## K2Se(110) (Fm-3m) grown on CdZnTe2(100) (P-4m2) [zincblende (110)]
r2SCAN+rVV10 with HSE06 band edges results
valence band step from CdZnTe2 to K2Se: -1.07 eV
conduction band step from CdZnTe2 to K2Se: 0.365 eV

## Si(100) contacted by ZrC
r2SCAN meta-GGA results
γ_int: 1.20 J m⁻²

## C49-TiSi2 on ZnSe(001)
r2SCAN meta-GGA results
γ_int: -0.0895 J m⁻²

## Fm-3m Pt(110) on Fm-3m Co2FeAl(110)
r2SCAN+rVV10 results
ideal work of separation (W_sep): 4.87 J m⁻²
smallest cross-interface atomic separation: 2.46 Å
contact potential difference: 0.566 eV

## Al2Hf5N3(01-15) surface (R-3m, rhombohedral)
r2SCAN meta-GGA results
surface energy: 1.83 J m⁻²

## P6/mmm MgB2(10-11) on R3m RbIO3(11-20)
r2SCAN+rVV10 results
remark: this method failed a lab check: work of separation
ideal work of separation (W_sep): 3.15 J m⁻²

## Al3Sc(111) on Ta2C(0001) (anti-CdI2 structure)
r2SCAN+rVV10 results
separation work: 3.93 J m⁻²
adhesion work (no more than twice the surface energy of the metal): 3.00 J m⁻²
contact angle θ: 0 deg
interfacial distance: 2.35 Å

## rocksalt magnesium selenide
HSE06 hybrid DFT results
smallest vertical energy difference, up to 5 eV, between the electron band and the next band near the conduction band edge in HSE06: 2.11 eV